| Crystal | Space group | Case | Theory | Remark | Result |
|---|---|---|---|---|---|
| Cd$_{2}$Sb$_{2}$AsI | C2/c | - | HSE | - | computed smallest valence-to-conduction band separation at the same k-point 1.40 eV |
| AlY$_{4}$LiSi$_{2}$ | Pmm2 | - | r²SCAN | - | heat of formation -0.48 eV per atom |
| Al$_{2}$HgCu$_{2}$Te$_{5}$(310) slab | C222 | - | r2SCAN+rVV10 | - | surface energy per unit area 0.49 J m⁻² |
| AlHgSiAs$_{3}$(301) slab | C222 | - | r2SCAN+rVV10 | - | surface energy per unit area 0.69 J m⁻² |
| ZnBe$_{3}$CuSc | P$\bar{6}$m2 | - | r²SCAN | - | heat of formation -0.21 eV per atom |
| Y32RhBi15Sb16 | Pm-3m | - | r²SCAN | - | bulk elastic modulus 62 GPa |
| B3AsO6 | P213 | - | r2SCAN+rVV10 | - | shear modulus of elasticity 2 GPa; Young's modulus 5 GPa |
| Nb2ZnAl7 | Amm2 | - | r²SCAN | - | net magnetic moment μ 0.00 μB per atom |
| TaAu$_{3}$Mg$_{2}$O$_{6}$ | C2/m | - | HSE | - | heat of formation -1.78 eV per atom |
| RhAl$_{3}$O$_{6}$(10$\bar{1}$) slab | Pc | - | r²SCAN | may be polar | surface energy per unit area 1.80 J m⁻² |
| LiCa3GdPd11O16 | Cm | - | r²SCAN | - | heat of formation -1.48 eV per atom |
| AgBa$_{3}$IO$_{7}$ | Cmcm | - | r²SCAN | - | crystal density 6.39 g/cm³; energy relative to the most stable decomposition products 76 meV atom⁻¹; E$_{coh}$ 4.35 eV per atom |
| SnSrTe$_{2}$(01$\bar{1}$3) slab | P$\bar{3}$m1 | - | r²SCAN | - | surface energy per unit area 0.26 J m⁻² |
| ordered Mg$_{0.75}$Zn$_{0.25}$O | I4/mmm | ion: Mn2+, site: Mg | r2SCAN+U, scaled to measurement | - | r2SCAN+U-derived photon energy of Mn(II) emission 1.70 eV |
| NaSr2Ir6B6 | Fddd | neutral Sr vacancy | r²SCAN | - | total magnetic moment difference (cell with one vacancy minus perfect cell) 0.00 μB |
| Cs2Ba | P63/mmc | (10-10) surface | r2SCAN+rVV10 | - | surface energy per unit area 0.17 J m⁻² |
| GaFe$_{8}$Mn$_{2}$KSb$_{4}$ | P4/m | - | a learned potential, on a structure that the potential relaxed and DFT didn't | - | MLIP-relaxed volume (no DFT relaxation) 17.12 Å^3/atom; MLIP formation energy (MLIP-relaxed structure, no DFT relaxation) 0.009 eV per atom; energy relative to competing phases from a machine-learning potential, on a geometry optimized with the potential but not with DFT 158 meV atom⁻¹ |
| YTl$_{2}$Cs$_{6}$Te$_{4}$F$_{23}$ | C2/m | - | HSE | - | computed smallest valence-to-conduction band separation at the same k-point 3.81 eV |
| Zr$_{2}$HfSc$_{6}$ | Amm2 | - | GGA-PBEsol | - | heat of formation 0.00 eV per atom |
| WRb$_{8}$P$_{4}$ | Fd$\bar{3}$m | - | r2SCAN+rVV10 | - | crystal density 3.39 g/cm³; energy relative to the most stable decomposition products 47 meV atom⁻¹; E$_{coh}$ 2.64 eV per atom; DOS(E$_{F}$) 0.26 per eV per atom |
| Mg$_{2}$Lu$_{2}$O$_{5}$ | Cmcm | - | r²SCAN | - | heat of formation -3.35 eV per atom |
| WSiO$_{5}$ | P4/n | - | r²SCAN | - | shear modulus of elasticity 55 GPa; Young's modulus 120 GPa |
| Ca2Sb2O7 | Imma | - | r²SCAN | - | net magnetic moment μ 0.00 μB per atom |
| Y4Ir3 | I-43d | - | r²SCAN | - | average volume per atom 22.4 Å^3/atom |